Computed values

Formula & Space group & Method & Result \\
\hline
orthorhombic Al3 Ge2 Y3 & Cmcm, #63 & DFT-r2SCAN & first-neighbor distance r(Al–Al) 2.43 angstrom; Al–Ge nearest-neighbor distance 2.46 angstrom; Y–Al nearest-neighbor distance 2.99 angstrom; Y–Ge nearest-neighbor distance 2.99 angstrom \\
tetragonal Ba1 Cd2 F7 & I4/mmm, #139 & DFT-r2SCAN & Cd–F nearest-neighbor distance 2.30 angstrom; Ba–F nearest-neighbor distance 2.74 angstrom \\
rhombohedral P3 Pd7 & R-3, #148 & DFT-r2SCAN & Pd–P nearest-neighbor distance 2.30 angstrom \\
cubic Bi1 Cu1 Pd2 & Fm-3m, #225 & DFT-r2SCAN & Pd–Bi nearest-neighbor distance 2.80 angstrom; Pd–Cu nearest-neighbor distance 2.80 angstrom \\
monoclinic C18H18N2O & P21, #4 & r2SCAN+rVV10 & H–N nearest-neighbor distance 1.02 angstrom; C–H nearest-neighbor distance 1.08 angstrom; C–O nearest-neighbor distance 1.21 angstrom; first-neighbor distance r(C–C) 1.33 angstrom; C–N nearest-neighbor distance 1.37 angstrom \\
cubic Ge1 Pt1 V6 & Pm-3, #200 & DFT-r2SCAN & first-neighbor distance r(V–V) 2.38 angstrom; V–Ge nearest-neighbor distance 2.67 angstrom; V–Pt nearest-neighbor distance 2.67 angstrom \\
orthorhombic As1 Ba1 Cs1 S4 & Pnma, #62 & r2SCAN+rVV10 & As–S nearest-neighbor distance 2.16 angstrom; Ba–S nearest-neighbor distance 3.18 angstrom; Cs–S nearest-neighbor distance 3.48 angstrom \\
monoclinic cobalt monosilicide (CoSi) & C2/m, #12 & DFT-r2SCAN & Co–Si nearest-neighbor distance 2.31 angstrom \\
tetragonal Fr1 Li1 Mg1 Po2 & I-4m2, #119 & r2SCAN+rVV10 & Li–Po nearest-neighbor distance 2.90 angstrom; Mg–Po nearest-neighbor distance 2.90 angstrom; Fr–Po nearest-neighbor distance 4.08 angstrom \\
triclinic RbCmCl4 & P-1, #2 & r2SCAN+rVV10 & Cm–Cl nearest-neighbor distance 2.69 angstrom; Rb–Cl nearest-neighbor distance 3.22 angstrom \\
monoclinic Ga1 Mn1 Se3 & C2/m, #12 & r2SCAN+rVV10 & Ga–Se nearest-neighbor distance 2.33 angstrom; Mn–Se nearest-neighbor distance 2.49 angstrom \\
tetragonal Mg3 Zn4 Zr1 & P4/mmm, #123 & DFT-r2SCAN & Mg–Zn nearest-neighbor distance 2.81 angstrom; Zr–Zn nearest-neighbor distance 2.85 angstrom \\